DFT results

PET-OMat-S (machine-learned potential) gives AlRu [Pm-3m, No. 221] (on the lattice of RuSi) (remark: without LO-TO splitting) a highest Γ-point phonon frequency of 350 1/cm.
PBEsol gives rock-salt PbSe [Fm-3m] (+1.5% uniaxial strain along [001]) (remark: doubtful: the gap is so narrow that the bands may be inverted) a m$_e$* of 0.10 m_0. Experiment gives unstrained PbSe (Fm-3m) an electron mass of 0.3 m_e (average weighted mass).
PBEsol predicts that Ta2CuAl [P4/mmm] has a product of resistivity and electron mean free path in the ab plane of 8.144 10⁻¹⁶ Ω m², a Poisson's ratio (Voigt–Reuss–Hill average) of 0.325, a polycrystalline P-wave velocity of 4.747 km s⁻¹, a v$_t$ (polycrystal) of 2.417 km s⁻¹ and an elastic-constant Debye temperature T$_D$ of 323.7 K.
r2SCAN predicts that AlGaP$_2$ [R3m, No. 160] has an atomic volume of 20.4 Å³/atom.